{"formula": "cubic BAs", "sg": "F-43m", "case": "Mg substituting for B at the (111) coherent twin boundary, rotation twin, q = -1", "xc": "r2SCAN (VASP)", "remark": "not checked against measurements; uncertain by about 0.005 eV from the potential step across the fault", "dopant segregation energy at the site closest to the fault plane, taken from the side of the polar fault with the lower dopant energy, negative values meaning segregation is favored [eV]": -0.085, "minimum segregation energy over sites near the planar fault, for the side of the polar fault on which the defect has the lower energy, negative if bound to the fault [eV]": -0.146}
{"formula": "gas-phase reaction TiEt4 + HF → TiEt3F + C2H6", "xc": "CCSD(T)//PBE0-D3(BJ)", "remark": "not checked against measurements", "molar enthalpy of reaction, Δ_rH_m, at 298 K [kJ mol⁻¹]": -230.6}
{"formula": "reaction Ru(CH2CHCHCH2)(PhEt)* + O* → Ru(CH2CHCHCH)(PhEt)* + OH* on Ru(10-15)", "case": "PhEt: ethylbenzene", "xc": "harmonic transition-state theory on optB88-vdW//rev-vdW-DF2", "remark": "the same calculation in rev-vdW-DF2 missed its lab check on barriers; a lower path, on which other bonds change too, may exist; a much lower path may exist; further bonds break past the saddle", "log10(k_f/s⁻¹) at 200 °C, per site at unit coverages": -9.9, "log10(k_f/s⁻¹) at 300 °C, per site at unit coverages": -6.0, "log10(k_f/s⁻¹) at 400 °C, per site at unit coverages": -3.3, "log10 of the reverse reaction rate per site in s⁻¹ at unit coverages and 300 °C": -14.4}
{"formula": "RhCl(CO) on Rh(111)", "xc": "optB88-vdW//rev-vdW-DF2", "remark": "the same calculation in rev-vdW-DF2 missed its lab check", "formation energy referenced to solid Rh and gas-phase CH4, H2O, HCl and H2 [eV]": 0.25}
{"formula": "second intermediate in the aqueous cleavage of the Si-N bond of SiF3-N(SiH3)2 (a cluster model of silicon nitride) by HF with HCl", "case": "3 further explicit waters, etchant at 1 mol/L, its parts already together, associative path; at this point: adduct", "xc": "ωB97M-V/SMD//B3LYP-D4", "Si-N WBO (bond to leaving group)": 0.47, "intrinsic atomic orbital (IAO) charge on the Si center [e]": 2.05, "IAO charge on the leaving N [e]": -1.11}
{"formula": "CF3COOH on O-precovered W(110) (half monolayer, threefold hollows, 2×1 periodicity)", "case": "molecularly adsorbed at 0.88 per nm²", "xc": "rev-vdW-DF2", "d_min(C_ads-W_surf) [Å]": 2.22}
{"formula": "a-SiO2 with an OH site density of 4.1 sites/nm²", "case": "reaction O-H* + Ru(EtCp)(dmpd) → O-Ru(EtCp)* + Hdmpd (Ru(EtCp)(dmpd) = (2,4-dimethylpentadienyl)(ethylcyclopentadienyl)ruthenium) at a full inhibitor layer of (dimethylamino)trimethylsilane (bound by SiMe3(NMe2) + H* → SiC3H9* + C2H7N; 2.8 per nm²), less one molecule per cell,, 1.45 nm² slab cell, gas phase at 10 Pa", "xc": "transition-state theory on r2SCAN+rVV10", "remark": "not checked against measurements; one patch of a glass that a learned potential made; the slab has a lower form; with estimated vibrations", "Arrhenius activation energy for desorption of the gaseous product at 250 °C [eV]": 1.24, "log₁₀ of the Arrhenius prefactor for desorption of the gaseous reaction product, in s⁻¹, at 250 °C": 19.6, "common logarithm of k_des in s⁻¹ for the volatile product at 250 °C": 7.7}
{"formula": "hydrogen interstitial (H_i) in a-In-Ga-Zn-O with In:Ga:Zn = 1:2:1", "case": "171-atom model no. 1", "xc": "DD-PBE0 + transition-state theory with r2SCAN prefactors", "remark": "a learned potential made the glass; the activation energy is too high, to judge by measurements", "log10 D (cm²/s) at 100 °C, q = +1": -19.2, "log10 D (cm²/s) at 200 °C, q = +1": -15.4, "log10 D (cm²/s) at 300 °C, q = +1": -12.9, "log10 D (cm²/s) at 400 °C, q = +1": -11.2}
{"formula": "wurtzite ZnO with Mg on 50% of the cation sites", "case": "(0001) film at -2% biaxial strain, one quasi-random Zn24Mg24O48 cell, lowest unconstrained path found for polarization reversal in 48 formula units", "xc": "r2SCAN+rVV10", "remark": "not checked against measurements", "polarisation switching barrier [meV per formula unit]": 65.5}
{"formula": "gaseous SeS2⁺", "case": "doublet, rearranged, cation of: selenium disulfide", "xc": "ωB97X-D3(BJ)", "Se partial atomic charge (Hirshfeld) [e]": 0.32, "charge on each sulfur atom by Hirshfeld partitioning [e]": 0.34, "Hirshfeld spin population ρ_spin(Se)": -0.01, "spin population (Hirshfeld) of each sulfur atom": 0.50}
{"formula": "non-crystalline InGaZnO4 formed by cooling at 270 kelvin per picosecond", "case": "In atom (neighbours O at 2.02, 2.03, 2.15, 2.32 and 2.42 Å; nearest metal In at 3.12 Å; 2.77 Å from the defect) at an O vacancy (charge +1; the missing O was bonded to 3 In and 1 Ga; nearest metals In at 2.1 Å, In at 2.3 Å, Ga at 2.7 Å, In at 2.8 Å and In at 3.6 Å)", "xc": "HSE06 on r2SCAN geometries", "remark": "not checked against measurements; a learned potential made the glass; it may ionize in a larger cell; this method's Ga and In couplings were 30 to 70% too small in two measured radicals; the isotropic part lacks core polarization; this form is never the stable one in HSE06", "isotropic hyperfine constant A_iso of ¹¹⁵In [MHz]": 221, "¹¹⁵In HFCC (smallest-magnitude principal component) [MHz]": 219, "¹¹⁵In hyperfine coupling tensor principal component (intermediate in magnitude) [MHz]": 221, "largest-magnitude eigenvalue of the In-115 hyperfine matrix [MHz]": 223}
{"formula": "β-Si3N4(0001) with 6.0 NH2 and 6.0 NH per nm²", "case": "etch step (*N)2(*NH)Si(NH2) + HI(g) → (*N)2(*NH)SiI + NH3(g) (HI replacing NH2), 1.50 nm² cell", "xc": "r2SCAN+rVV10", "remark": "the saddle covers only a later part of the step; the saddle may be that of another motion", "r(Si-I) at the TS, bond formed [Å]": 3.60, "r(N-H) at the TS, bond formed [Å]": 1.01, "interatomic I-H distance in the activated complex (bond cleaved by the reaction) [Å]": 2.82, "interatomic Si-N distance in the activated complex (bond cleaved by the reaction) [Å]": 3.06, "lower limit of the imaginary vibrational frequency at the transition state [1/cm]": 117}
{"formula": "dissociative electron ionisation of an isolated Ir(O)H molecule giving neutral IrH, O⁺ and 2 outgoing electrons", "xc": "r2SCAN-D4//ωB97X-D3(BJ)", "remark": "not checked against measurements", "thermodynamic threshold (T = 0 K) [eV]": 18.83}
{"formula": "the gas-phase dissociative ionization e⁻ + SiBr(NMe2)3 → Si(NMe2)3⁺ + Br + 2 e⁻", "xc": "PBE0-D3(BJ)//ωB97X-D3(BJ)", "remark": "not checked against measurements", "thermodynamic threshold (T = 0 K) [eV]": 9.29}
{"formula": "the 180° domain wall on (010) in polar orthorhombic (Pca21) ZrO2", "case": "with the tetragonal pattern kept and the polar layers shifted by half a cell, strained across the polar axis by +3% along a and 0% along b", "xc": "LDA on r2SCAN+rVV10 geometries", "remark": "not checked against measurements", "γ_DW [mJ/m²]": 310, "DW motion barrier for a uniform one-step displacement of the whole wall, O confined to its cation tetrahedron [mJ/m²]": 54.5}
{"formula": "pristine m-HfO2(-111)", "case": "ordered monolayer of the phosphonic acid C4H11O3P (R-PO(OH)2 → RPO3H* + H*, R = butyl, H* on a surface anion), 2.29 molecules/nm², 1 per cell", "xc": "r2SCAN+rVV10 on rev-vdW-DF2 geometries", "remark": "this kind of calculation missed its lab check; such changes were mostly too negative; protons moved, so the layer isn't quite the equation's product", "vacuum level shift ΔE_vac on coating, excluding band bending [eV]": -1.32}
{"formula": "gaseous AlMe3(AsH3)", "case": "name: (arsine)trimethylaluminium", "xc": "ωB97M-V without VV10//ωB97X-D3(BJ)", "remark": "not checked against measurements", "isotropic static electronic polarizability [Å^3]": 15.2}
{"formula": "gaseous TaCl(OEt)⁺", "case": "triplet, cation of: chloro(ethoxo)tantalum", "xc": "B2GP-PLYP-D3(BJ)//ωB97X-D3(BJ)", "remark": "the singlet is spin-contaminated, so the true gap is probably about twice this; a ground state's spin is unsure", "S–T gap E_singlet − E_triplet (without ZPVE) [eV]": 0.12}
{"formula": "gas-phase negative ion formation via e⁻ + SF5Cl → SF5⁻ + Cl", "xc": "CCSD(T)//ωB97X-D3(BJ)", "remark": "not checked against measurements", "thermodynamic threshold (T = 0 K) [eV]": -1.49}
{"formula": "TiN (100), bare", "case": "reaction C5H7O2* + H2O → Hacac + OH* at a full inhibitor layer of acetylacetone (enol) (bound by Hacac → C5H7O2* + ½ H2; 3.4 per nm²), 1.78 nm² slab cell, gas phase at 10 Pa", "xc": "transition-state theory on optB88-vdW//r2SCAN+rVV10", "remark": "r2SCAN+rVV10 missed its lab check on layers' densities and losses", "Arrhenius activation energy for desorption of the gaseous product at 250 °C [eV]": 1.07, "common logarithm of k_des in s⁻¹ for the volatile product at 250 °C": 9.2}
{"formula": "gas-phase reaction Pt(CH3)2(cod) → Pt(cyclo[CH2CH2CHCHCH2CHCHCH])(CH3) + CH4", "case": "cod: 1,5-cyclooctadiene", "xc": "r2SCAN+rVV10//PBE0-D3(BJ)", "remark": "the same calculation in ωB97M-V missed its lab check on main-group barriers; a bond opens before this saddle, over an unknown barrier", "enthalpy of activation at 298 K for a single step [kJ mol⁻¹]": 225.6}
{"formula": "pristine Mo(110)", "case": "reaction Hf(NMe2)4 → C8H23HfN4* + H* (by C-H scission; Hf(NMe2)4 = tetrakis(dimethylamido)hafnium) at a full inhibitor layer of (dimethylamino)trimethylsilane (bound by SiMe3(NMe2) → SiC5H14N* + ½ H2; 2.0 per nm²), less one molecule per cell,, 1.54 nm² slab cell, gas phase at 10 Pa", "xc": "transition-state theory on optB88-vdW//r2SCAN+rVV10", "remark": "not checked against measurements; its electronic state is in doubt; with estimated vibrations", "Arrhenius activation energy E_a with the adsorbed state as initial state, T = 250 °C [eV]": 0.38, "log10 of the rate constant from the adsorbed state in s⁻¹ at 250 °C": 9.4, "log10 k_r (reverse reaction, k_r in s⁻¹) at 250 °C": 6.3, "decadic logarithm of the reaction probability per incident molecule at 250 °C": 0.0}
{"formula": "a free-standing (100) film of 8 cation layers cut from θ (C2/m) Al2O3", "case": "indexed on a 11.8 × 2.9 × 5.6 Å cell, bare", "xc": "r2SCAN+rVV10", "remark": "this method missed its lab check", "deviation of the cation interplanar spacing d_1,2 from its bulk value (planes indexed from the surface, averaged over the two film surfaces) [%]": -0.1, "deviation of the cation interplanar spacing d_2,3 from its bulk value (planes indexed from the surface, averaged over the two film surfaces) [%]": -0.9, "deviation of the cation interplanar spacing d_3,4 from its bulk value (planes indexed from the surface, averaged over the two film surfaces) [%]": -0.1, "deviation of the cation interplanar spacing d_4,5 from its bulk value (planes indexed from the surface, averaged over the two film surfaces) [%]": -0.3}
{"formula": "gas-phase dissociative electron attachment e⁻ + Zr(CH2tBu)Cl3 → ZrCl3⁻ + CH2tBu", "xc": "PBE0-D3(BJ)//ωB97X-D3(BJ)", "remark": "not checked against measurements; a ground state's spin is unsure", "thermodynamic threshold (T = 0 K) [eV]": 1.55}